Simulation summary

r²SCAN run on Sr3CaFe4O12 (strontium calcium iron oxide) (P4/mmm), Zn(Fe) defect, 1 in 8 (remark: doubtful) finished: substitution energy = 1.41 eV